Simulation summary

* free-standing (1̄11) slab of monoclinic (P21/c) ZrO₂ with 5 cation layers, 4 O replaced by NH on each surface per 44 Å² cell: r2SCAN on r2SCAN+rVV10 geometries (remark: not checked against measurements) surface energy γ (mean of both faces, relative to the crystal and free NH3 and H2O at 0 K) 2.85 J m⁻², ΔE vs. bulk m-phase (P21/c) and free NH₃ and H₂O at 0 K 789.0 meV per cation, E(products) − E(reactants) per O replaced by NH when the bare slab reacts with NH₃ and liberates H₂O 1.183 eV